Calculated properties

SrCaHf2O6 (Pmc21) by PBEsol → frequency of the lowest Γ-point optical mode (negative values denote imaginary frequencies) 84.43 cm^-1, ⟨ε∞⟩ 4.476, static refractive index n(0) averaged over directions 2.116
BaLaO6RuSr (R3) by PBEsol (remark: not the ground state) → frequency of the lowest Γ-point optical mode (negative values denote imaginary frequencies) 85.84 cm^-1
AsCd4CsP2 (P4/mmm) by MACE-MPA-0 (machine-learned potential) → frequency of the lowest Γ-point optical mode (negative values denote imaginary frequencies) 26.05 cm^-1
Ag2PbS2Se2Zr (C2) by r²SCAN → frequency of the lowest Γ-point optical mode (negative values denote imaginary frequencies) 23.20 cm^-1
hafnium digermanide (P6222) by r²SCAN → frequency of the lowest Γ-point optical mode (negative values denote imaginary frequencies) 85.76 cm^-1
AgAuK2S2 (C2/m) by PBEsol → frequency of the lowest Γ-point optical mode (negative values denote imaginary frequencies) 22.49 cm^-1, ⟨ε∞⟩ 4.857, static refractive index n(0) averaged over directions 2.204
ordered CdS0.25Se0.75 (P-4m2) by r²SCAN → frequency of the lowest Γ-point optical mode (negative values denote imaginary frequencies) 38.55 cm^-1, directionally averaged lattice thermal conductivity κL at 300 K 7.792 W m-1 K-1, lattice thermal conductivity κ⊥ (normal to c) at 300 K 7.935 W m-1 K-1, lattice thermal conductivity κL along c at 300 K 7.507 W m-1 K-1, direction-averaged lattice contribution to the thermal conductivity at 300 K with every element isotopically pure 8.001 W m-1 K-1
CMg2NV4 (P-3m1) by PBEsol → frequency of the lowest Γ-point optical mode (negative values denote imaginary frequencies) 71.90 cm^-1, phonon-limited in-plane resistivity ρab at 300 K 37.89 uOhm cm, phonon contribution to the c-axis resistivity at 300 K 38.27 uOhm cm, electron-phonon interaction constant lambda 0.235, mean free path of electrons at 300 K 6.784 nm
BiNa3S4 (I-43m) by PBEsol (remark: doubtful: two programs disagree under PBEsol) → frequency of the lowest Γ-point optical mode (negative values denote imaginary frequencies) 75.19 cm^-1
titanium orthosilicate (P63mc) by PBEsol → frequency of the lowest Γ-point optical mode (negative values denote imaginary frequencies) 11.42 cm^-1, ⟨ε∞⟩ 2.596, static refractive index n(0) averaged over directions 1.611, Δn (ne − no) 0.004
ordered SnS0.2Se0.6Te0.2 (R3m), [0001] axis strained uniaxially by -0.75% by PBEsol → frequency of the lowest Γ-point optical mode (negative values denote imaginary frequencies) 20.37 cm^-1
AuCs3K2Sb2 (R-3m) by r²SCAN → frequency of the lowest Γ-point optical mode (negative values denote imaginary frequencies) 35.13 cm^-1, ⟨ε∞⟩ 6.250, static refractive index n(0) averaged over directions 2.500
FGaMoO4 (P4/nmm) by PBEsol → frequency of the lowest Γ-point optical mode (negative values denote imaginary frequencies) -69.97 cm^-1, ⟨ε∞⟩ 3.532, static refractive index n(0) averaged over directions 1.879, Δn (ne − no) -0.169
EuIr2Ge2 (I4/mmm), on the lattice of CaIr2Ge2 by r²SCAN → frequency of the lowest Γ-point optical mode (negative values denote imaginary frequencies) 105.5 cm^-1
Al3In4P2Sb5 (R3m) by r²SCAN → frequency of the lowest Γ-point optical mode (negative values denote imaginary frequencies) 24.54 cm^-1
hexagonal-diamond germanium, (11-20) biaxial strain, ε = +1.2% by Tersoff (force field) → frequency of the lowest Γ-point optical mode (negative values denote imaginary frequencies) 110.9 cm^-1
SeTi2 (P63/mmc), (0001) biaxial strain, ε = -3.6% by SevenNet-l3i5 (machine-learned potential) → frequency of the lowest Γ-point optical mode (negative values denote imaginary frequencies) 83.35 cm^-1
MnRh2Ga (Fm-3m), -0.75% uniaxial strain along [001] by r²SCAN → frequency of the lowest Γ-point optical mode (negative values denote imaginary frequencies) 188.4 cm^-1
AgAsCl6Rb (C2) by r²SCAN → frequency of the lowest Γ-point optical mode (negative values denote imaginary frequencies) 23.77 cm^-1
Ga5InSb6 (P3m1), (10-10) plane strained biaxially by -3%, remaining dimensions unchanged by PBEsol (remark: doubtful: differences from other cells or methods may come from unequal k-meshes, smearings or other settings) → frequency of the lowest Γ-point optical mode (negative values denote imaginary frequencies) 19.90 cm^-1
ordered Ba0.5Sr0.5Bi5 (C2/m), +6.75% shear, axes [010] and [100] by PBEsol → frequency of the lowest Γ-point optical mode (negative values denote imaginary frequencies) 17.78 cm^-1
InOSr3 (Pm-3m) by HSE03 → frequency of the lowest Γ-point optical mode (negative values denote imaginary frequencies) 80.20 cm^-1
GeOs2Ti (Fm-3m) by MACE-MPA-0 (machine-learned potential) → frequency of the lowest Γ-point optical mode (negative values denote imaginary frequencies) 171.1 cm^-1
Co2HfSi2 (I4/mmm), -0.75% biaxial strain in the (100) plane by CHGNet 0.3.0 (machine-learned potential) → frequency of the lowest Γ-point optical mode (negative values denote imaginary frequencies) 42.30 cm^-1
ordered NbW0.5Mo0.5 (Fm-3m) by HSE06 → frequency of the lowest Γ-point optical mode (negative values denote imaginary frequencies) 183.5 cm^-1
Au2CdS4Si (Pmn21), lattice parameters set to Au2ZnSiS4 values by r²SCAN → frequency of the lowest Γ-point optical mode (negative values denote imaginary frequencies) 16.01 cm^-1, ⟨ε∞⟩ 7.114, static refractive index n(0) averaged over directions 2.667
Au2In3Ir (P4/mmm) by PBEsol → frequency of the lowest Γ-point optical mode (negative values denote imaginary frequencies) 21.24 cm^-1
Rb4PbP2 (R-3m) by r²SCAN → frequency of the lowest Γ-point optical mode (negative values denote imaginary frequencies) -168.0 cm^-1
GeTe4Zn2 (I-42m), [100] axis strained uniaxially by +0.75% by HSE06 → frequency of the lowest Γ-point optical mode (negative values denote imaginary frequencies) 55.53 cm^-1
Al8P4As3Sb (P3m1), -2.25% uniaxial strain along [11-20] by r²SCAN → frequency of the lowest Γ-point optical mode (negative values denote imaginary frequencies) 35.97 cm^-1
B-Ta2O5 (C2/c) by r²SCAN → frequency of the lowest Γ-point optical mode (negative values denote imaginary frequencies) 85.36 cm^-1, ⟨ε∞⟩ 5.133, static refractive index n(0) averaged over directions 2.266 [lab value: Ta2O5 (phase not stated): electronic permittivity 4.84 (from refractive index squared), refractive index 2.24 (single crystal, at 514.5 nm)]
TiPt2Se4Te2 (P-3m1), +2% uniaxial strain along [11-20] by r2SCAN+D3(BJ) → frequency of the lowest Γ-point optical mode (negative values denote imaginary frequencies) 26.09 cm^-1